Simulation summary

We ran r²SCAN on hexagonal Zr₅Bi in P6̄2m and found that its plasma frequency is 2.84 eV, its rms band velocity at the Fermi level is 2.56 ×10⁵ m/s, its interconnect figure of merit ρλ is 16.6 ×10⁻¹⁶ Ω m², its lowest plasma frequency ωp is 2.62 eV, its largest principal value of ωp is 3.24 eV and its product of bulk resistivity and mean free path (ρ0λ) along the optimal axis is 13.0 ×10⁻¹⁶ Ω m².

When cubic SrPtGe in P2₁3 is calculated with r²SCAN, the plasma frequency is 2.75 eV, the rms band velocity at the Fermi level is 6.23 ×10⁵ m/s and the interconnect figure of merit ρλ is 41.0 ×10⁻¹⁶ Ω m².

When orthorhombic Ni₅Pt₆Sn in Immm is calculated with r²SCAN, the plasma frequency is 4.79 eV, the rms band velocity at the Fermi level is 3.56 ×10⁵ m/s, the interconnect figure of merit ρλ is 10.7 ×10⁻¹⁶ Ω m², the lowest plasma frequency ωp is 4.55 eV, the largest principal value of ωp is 5.06 eV and the product of bulk resistivity and mean free path (ρ0λ) along the optimal axis is 10.2 ×10⁻¹⁶ Ω m².

We ran r²SCAN on orthorhombic ZrTa₂Ru₂ in Cmcm and found that its plasma frequency is 4.03 eV, its rms band velocity at the Fermi level is 4.22 ×10⁵ m/s, its interconnect figure of merit ρλ is 13.7 ×10⁻¹⁶ Ω m², its lowest plasma frequency ωp is 2.30 eV, its largest principal value of ωp is 4.82 eV and its product of bulk resistivity and mean free path (ρ0λ) along the optimal axis is 9.03 ×10⁻¹⁶ Ω m².

When CaRu6P4 in P-6m2 is calculated with r²SCAN, the plasma frequency is 3.27 eV, the rms band velocity at the Fermi level is 3.82 ×10⁵ m/s, the interconnect figure of merit ρλ is 18.7 ×10⁻¹⁶ Ω m², the lowest plasma frequency ωp is 2.76 eV, the largest principal value of ωp is 4.11 eV and the product of bulk resistivity and mean free path (ρ0λ) along the optimal axis is 11.4 ×10⁻¹⁶ Ω m².

When CuZn3 in Cmcm is calculated with r²SCAN, the plasma frequency is 8.73 eV, the rms band velocity at the Fermi level is 13.6 ×10⁵ m/s, the interconnect figure of merit ρλ is 8.98 ×10⁻¹⁶ Ω m², the lowest plasma frequency ωp is 8.62 eV, the largest principal value of ωp is 8.80 eV and the product of bulk resistivity and mean free path (ρ0λ) along the optimal axis is 8.75 ×10⁻¹⁶ Ω m².

We ran r²SCAN on tetragonal RuCu₂Al₃ in P4/mmm and found that its plasma frequency is 5.56 eV, its rms band velocity at the Fermi level is 9.66 ×10⁵ m/s, its interconnect figure of merit ρλ is 15.9 ×10⁻¹⁶ Ω m², its lowest plasma frequency ωp is 4.30 eV, its largest principal value of ωp is 6.09 eV and its product of bulk resistivity and mean free path (ρ0λ) along the optimal axis is 13.6 ×10⁻¹⁶ Ω m².

We ran r²SCAN on orthorhombic MnCo₄Ga₃ in Pmmm and found that its plasma frequency is 3.38 eV, its rms band velocity at the Fermi level is 3.91 ×10⁵ m/s, its interconnect figure of merit ρλ is 18.1 ×10⁻¹⁶ Ω m², its lowest plasma frequency ωp is 2.32 eV, its largest principal value of ωp is 3.94 eV and its product of bulk resistivity and mean free path (ρ0λ) along the optimal axis is 13.3 ×10⁻¹⁶ Ω m².